DFT results

| Crystal | Case | Theory | Remark | Activation energy for molecular desorption from the Arrhenius equation at 250 °C [eV] | log10 of the rate coefficient for molecular desorption in s⁻¹ at 150 °C | log10 of the rate coefficient for molecular desorption in s⁻¹ at 250 °C | log10 of the rate coefficient for molecular desorption in s⁻¹ at 350 °C |
|---|---|---|---|---|---|---|---|
| amorphous SiO2 with 4.1 OH per nm² | trimethylaluminium adsorbed on a full inhibitor layer of acetic acid (bound by AcOH + OH* → C2H3O2* + H2O; 3.4 per nm²), 1.45 nm² cell | transition-state theory on HSE06-D3(BJ)//r2SCAN+rVV10 | not checked against measurements; one patch of a glass that a learned potential made; the slab has a lower form; with estimated vibrations | 1.15 | 5.1 | 7.8 | 9.5 |